First-principles data

When (cyclopentadienyl)tris(dimethylamido)hafnium adsorbed on a full inhibitor layer of ethanol (bound by EtOH → C2H5O* + ½ H2; 5.7 per nm²), less one molecule per cell, on clean Ru(0001) (1.57 nm² supercell) is calculated with transition-state theory on r2SCAN+rVV10 (remark: not checked against measurements; with estimated vibrations), the log10 k_des (k_des in s⁻¹) for desorption of the intact molecule at 150 °C is 12.1.

When tetrakis(dimethylamido)hafnium adsorbed on a full inhibitor layer of 1,2,4-triazole (bound by triazole + OH* → C2H2N3* + H2O; 3.4 per nm²) on amorphous SiO2 surface with an OH density of 4.1 nm⁻² (1.45 nm² supercell) is calculated with transition-state theory on rev-vdW-DF2//r2SCAN+rVV10 (remark: not checked against measurements; one patch of a glass that a learned potential made; the slab has a lower form; with estimated vibrations), the log10 k_des (k_des in s⁻¹) for desorption of the intact molecule at 150 °C is 12.3.

We ran transition-state theory on rev-vdW-DF2//r2SCAN+rVV10 on tricarbonyl(cycloheptatriene)molybdenum adsorbed on a full inhibitor layer of bis(dimethylamino)dimethylsilane (bound by SiMe2(NMe2)2 + H* → SiC4H12N* + C2H7N; 1.8 per nm²) on amorphous Al2O3 with 7.2 OH per nm² (1.11 nm² cell) (remark: not checked against measurements; one patch of a glass that a learned potential made; the slab has a lower form; with estimated vibrations) and found that its log10 k_des (k_des in s⁻¹) for desorption of the intact molecule at 150 °C is 12.1.

When tricarbonyl(1,3-cyclohexadiene)ruthenium adsorbed on β-Si3N4(0001) with 6.0 OH and 6.0 NH per nm² (1.50 nm² cell) is calculated with transition-state theory on rev-vdW-DF2//r2SCAN+rVV10 (remark: not checked against measurements; the slab has a lower form), the log10 k_des (k_des in s⁻¹) for desorption of the intact molecule at 150 °C is 12.9.

When tetrakis(dimethylamido)hafnium adsorbed on a full inhibitor layer of 1,2,4-triazole (bound by triazole + OH* → C2H2N3* + H2O; 4.2 per nm²), less one molecule per cell, on amorphous HfO2 surface with an OH density of 6.7 nm⁻² (1.19 nm² supercell) is calculated with transition-state theory on r2SCAN+rVV10 (remark: not checked against measurements; one patch of a glass that a learned potential made; with estimated vibrations), the log10 k_des (k_des in s⁻¹) for desorption of the intact molecule at 150 °C is 12.5.

When (cyclopentadienyl)tris(dimethylamido)hafnium adsorbed on a full inhibitor layer of ethanol (bound by EtOH → C2H5O* + ½ H2; 4.7 per nm²), less one molecule per cell, on bare Cu(111) (1.48 nm² cell) is calculated with transition-state theory on rev-vdW-DF2//r2SCAN+rVV10 (remark: not checked against measurements; the inhibitors move aside, over an unknown barrier; with estimated vibrations), the log10 k_des (k_des in s⁻¹) for desorption of the intact molecule at 150 °C is 12.1.

When tetrakis(dimethylamido)titanium adsorbed on a full inhibitor layer of (dimethylamino)trimethylsilane (bound by SiMe3(NMe2) + H* → SiC3H9* + C2H7N; 3.4 per nm²) on amorphous TiO2 surface with an OH density of 4.1 nm⁻² (1.46 nm² supercell) is calculated with transition-state theory on optB88-vdW//r2SCAN+rVV10 (remark: not checked against measurements; one patch of a glass that a learned potential made; with estimated vibrations), the log10 k_des (k_des in s⁻¹) for desorption of the intact molecule at 150 °C is 9.4, the log10 k_des (k_des in s⁻¹) for desorption of the intact molecule at 250 °C is 11.2 and the log10 k_des (k_des in s⁻¹) for desorption of the intact molecule at 350 °C is 12.4.

We ran transition-state theory on optB88-vdW//r2SCAN+rVV10 on tetrakis(dimethylamido)hafnium adsorbed on a full inhibitor layer of butylphosphonic acid (bound by BuPO3H2 + OH* → PC4H10O3* + H2O; 5.6 per nm²) on Cu2O(100) with 5.6 bridging OH/nm² (model of native copper oxide) (1.43 nm² supercell) (remark: not checked against measurements; with estimated vibrations) and found that its log10 k_des (k_des in s⁻¹) for desorption of the intact molecule at 150 °C is 11.4 and its log10 k_des (k_des in s⁻¹) for desorption of the intact molecule at 250 °C is 12.9.

When tricarbonyl(cycloheptatriene)molybdenum adsorbed on a full inhibitor layer of acetylacetone (enol) (bound by Hacac → C5H7O2* + ½ H2; 3.3 per nm²) on bare Mo(110) (1.54 nm² cell) is calculated with transition-state theory on rev-vdW-DF2//r2SCAN+rVV10 (remark: not checked against measurements; with estimated vibrations), the log10 k_des (k_des in s⁻¹) for desorption of the intact molecule at 150 °C is 12.4.

When dicarbonyl(cyclopentadienyl)(ethyl)ruthenium adsorbed on Si(100)-(2×1), with one H on each dimer atom (1.18 nm² cell) is calculated with transition-state theory on HSE06-D3(BJ)//r2SCAN+rVV10 (remark: not checked against measurements), the log10 k_des (k_des in s⁻¹) for desorption of the intact molecule at 150 °C is 11.2 and the log10 k_des (k_des in s⁻¹) for desorption of the intact molecule at 250 °C is 12.5.

When bis(ethylcyclopentadienyl)ruthenium adsorbed on a full inhibitor layer of (dimethylamino)trimethylsilane (bound by SiMe3(NMe2) → SiC5H14N* + ½ H2; 2.0 per nm²) on clean W(110) (1.48 nm² supercell) is calculated with transition-state theory on rev-vdW-DF2//r2SCAN+rVV10 (remark: not checked against measurements; with estimated vibrations), the log10 k_des (k_des in s⁻¹) for desorption of the intact molecule at 150 °C is 12.6.

We ran transition-state theory on rev-vdW-DF2//r2SCAN+rVV10 on bis(ethylbenzene)molybdenum adsorbed on a full inhibitor layer of ethanol (bound by EtOH → C2H5O* + ½ H2; 6.7 per nm²) on bare TiN(100) (1.78 nm² cell) (remark: not checked against measurements; its electronic state is in doubt; with estimated vibrations) and found that its log10 k_des (k_des in s⁻¹) for desorption of the intact molecule at 150 °C is 12.6.

We ran transition-state theory on HSE06-D3(BJ)//r2SCAN+rVV10 on bis(ethylcyclopentadienyl)ruthenium adsorbed on a full inhibitor layer of butanethiol (bound by BuSH + OH* → C4H9S* + H2O; 5.7 per nm²), less one molecule per cell, on wurtzite CoO(0001) with 5.7 bridging OH per nm² (a model of cobalt's native oxide) (1.40 nm² cell) (remark: not checked against measurements; with estimated vibrations) and found that its log10 k_des (k_des in s⁻¹) for desorption of the intact molecule at 150 °C is 12.6.